Simulation summary

PBEsol predicts that a (001)-oriented surface of Fe3Ni2 (Pmna) (11.3 Å film) has a near-Fermi-level density of states (DOS, window half-width ≈ 0.2 eV) of 1.010 states/eV per atom, a spin polarization P close to the Fermi level of -51.32 % and a maximum local spin moment of 2.684 μB. OFR2 gives PdAg (P-6m2) a formation energy from the elements of 0.0 eV atom⁻¹. SevenNet-0 (machine-learned potential) gives the (110) surface of FePd2Cu (P4/mmm) (5.8 Å film) a surface energy σ of 1.3 J/m^2. mBEEF gives Li2PtBr6 (P-31m) a hole effective mass (harmonic mean over directions) of 1.880 mₑ. HSE06 predicts that a neutral Cu-site vacancy in NaCu2H2Se2O10 (C2/m) (34-atom cell) has a calculated widest DOS gap near the Fermi level EF of 2.290 eV, a calculated HOMO-LUMO energy gap ΔEHL of 0.451 eV, a net μ_spin per cell of 1 μB and a maximum local spin moment of 0.387 μB. PBEsol predicts that a (100)-oriented surface of SrRuP (P4/nmm) (8.0 Å film) has a near-Fermi-level density of states (DOS, window half-width ≈ 0.2 eV) of 0.839 states/eV per atom. r2SCAN gives a neutral Na-on-Ag antisite in Na4Ag2PSb (Amm2) (32-atom cell) an average nearest-neighbor outward relaxation at the defect site of 0.079 Å and a max. displacement of host atoms of 0.160 Å. BEEF-vdW gives Sr2ZnP2 (Ibam) (remark: doubtful: it includes the strain energy of another functional's geometry) a formation energy from the elements of -1.0 eV atom⁻¹. HSE06 gives a Sb-for-S substitution (next to 6 Sr) in Sr4PbS5 (I4/mmm) (1 in 25) (remark: doubtful: it includes the strain energy of another functional's geometry) a substitutional energy of 4.4 eV. r2SCAN gives a neutral Pt-on-Ni antisite (site 1 of 4) in MnFePt2Ni4 (Pmm2) (32-atom cell) an average nearest-neighbor outward relaxation at the defect site of 0.040 Å and a max. displacement of host atoms of 0.063 Å. HSE06+D3(BJ) gives a Sb-for-Se substitution (2-fold site) in PtTeSe4 (C2/m) (1 in 24) (remark: doubtful: it includes the strain energy of another functional's geometry) a substitutional energy of -0.3 eV. r2SCAN predicts that Bi substituting for Nb in Li3LaNb4O12 (Im-3) (1 in 8) has a near-Fermi-level density of states (DOS, window half-width ≈ 0.4 eV) of 0.112 states/eV per atom. PET-OMat-S (machine-learned potential) gives a neutral Ir vacancy in Nb8Ir (Fmmm) (36-atom cell, Nb-rich) a defect formation enthalpy ΔHf of 2.9 eV. HSE06 gives W2RuPt (I4/mmm) a near-Fermi-level density of states (DOS, window half-width ≈ 0.2 eV) of 0.342 states/eV per atom and a mean Fermi speed of 8.591 10⁵ m/s. SevenNet-l3i5 (machine-learned potential) gives La3ZnAl3Si2 (P-62m) an elastic stiffness coefficient c44 of 37.29 GPa, a Poisson's ratio from the Hill-averaged bulk and shear moduli of 0.356, a polycrystalline longitudinal sound velocity of 4.296 km/s, a transverse elastic wave velocity in the polycrystal of 2.032 km/s and a θD^el of 241.4 K. revTPSS gives a (11-20)-oriented surface of wurtzite AlP (7.7 Å film) a calculated VBM–CBM gap of 2.0 eV. In the lab, bulk AlP (F-43m) shows a band gap of 2.43 eV. vdW-DF2 gives Ca2Ag5Zn5 (Pmmm) a near-Fermi-level density of states (DOS, window half-width ≈ 0.4 eV) of 0.436 states/eV per atom. PBEsol+DMFT predicts that HfRhCoGa (F-43m) has a largest long-lived d-shell local moment in the paramagnetic state of 0.549 μB, a largest equal-time local magnetic moment of any d shell of 1.474 μB and a quasiparticle mass enhancement factor m*/mb of 1.726. HSEsol gives Ga2Al5BAs8 (Fmm2) a calculated widest DOS gap near the Fermi level EF of 1.780 eV and a calculated HOMO-LUMO energy gap ΔEHL of 1.780 eV. PBEsol gives Ba4Ca2FeRuSe12 (C2/m) a mean nearest-neighbour (NN) distance of ruthenium for a coordination number of 6 of 2.533 Å and a mean nearest-neighbour (NN) distance of iron for a coordination number of 6 of 2.596 Å. BEEF-vdW predicts that Ti substituting for V in V2AlF9 (P-3m1) (1 in 6) (remark: doubtful) has a calculated widest DOS gap near the Fermi level EF of 0.282 eV. PET-OMAD-S (machine-learned potential) gives a Pd-for-Au substitution (next to 4 Al and 9 Au) in Au7Al5 (C2/m) (1 in 21) a substitutional energy of -0.9 eV. r²SCAN+rVV10 gives a (010)-oriented surface of CaLaCuTe3 (P2_1/m) (8.6 Å film) an electron affinity (EA) of 3.2 eV. PBEsol gives a neutral Se vacancy (next to 3 Mn) in SrCuMnSe3 (P21/m) (24-atom cell) a near-Fermi-level density of states (DOS, window half-width ≈ 0.4 eV) of 0.304 states/eV per atom, a spin polarization P close to the Fermi level of 58.92 %, a net μ_spin per cell of 18 μB and a maximum local spin moment of 3.990 μB.